DFT results

amorphous Si3N4 with 4.3 NH2 and 4.3 NH per nm², HfCl4 adsorbed on a full inhibitor layer of trichloro(propyl)silane (bound by Si(nPr)Cl3 + H* → SiC3H7Cl2* + HCl; 2.6 per nm²), 1.16 nm² cell | transition-state theory on r²SCAN+rVV10 (remark: not checked against measurements; one patch of a glass that a learned potential made; the slab has a lower form; with estimated vibrations) | molecular desorption activation energy from the local Arrhenius slope at 250 °C 0.66 eV | log₁₀ of the Arrhenius prefactor for desorption of the intact molecule, in s⁻¹, at 250 °C 18.8 | log10 of the molecular desorption rate constant in s⁻¹ at 150 °C 11.0 | log10 of the molecular desorption rate constant in s⁻¹ at 250 °C 12.5